Simulation summary

- cubic LaAlO₃ (Pm3̄m, No. 221): GW (G₀W₀@PBE) calculated band gap 4.61 eV [experimental value: LaAlO3 (perovskite, R-3c): band gap 5.6 eV]
- K₂TaNbO₆ (Pm, No. 6), -4.5% biaxial strain in the (001) plane: PBE hole mass (harmonic mean over directions) 1.570 m_e
- ZrPtS₄, nanosheet, -1% uniaxial strain in its plane, at right angles to a shortest lattice vector: SevenNet-0 (machine-learned potential) lowest optical phonon at the zone centre (negative if imaginary) 41.15 cm⁻¹
- ordered Hg₀.₅Zn₀.₅Se (P3m1, No. 156), -2.4% uniaxial strain along [1-100]: PBEsol mean transverse strain 0.798 %
- fluorite-type SrCl2 (Fm-3m): PBEsol mean electron effective mass 0.38 electron masses
- hexagonal-diamond Ge, +1.2% shear strain between [11-20] and [0001]: Tersoff (force field) lowest optical phonon at the zone centre (negative if imaginary) 110.7 cm⁻¹
- hexagonal GaN: r2SCAN calculated band gap 2.30 eV [experimental value: band gap 3.5 eV (2H, 2 K, gap at Gamma)]
- NaLiY₂S₄ (Cm, No. 8): HSE06@PBE calculated band gap 2.81 eV
- B2Al4NAs5 (P3m1): PBE calculated band gap 0.00 eV
- SiO₂ (C2/c, No. 15), -0.8% biaxial strain in the (010) plane: AM05 mean electron effective mass 0.56 electron masses [experimental value: SiO2 (amorphous): electron mass 0.5 m_e (film, tunnelling effective mass, thermally grown thin oxide, Fowler-Nordheim tunnelling)]
- ordered Mo₀.₅W₀.₅N (P3m1, No. 156): PBE volume 10.1 Å³ per atom
- Ti₃NbSi₄ (Pmmm, No. 47): PET-MAD-S 1.6 (machine-learned potential) volume 14.8 Å³ per atom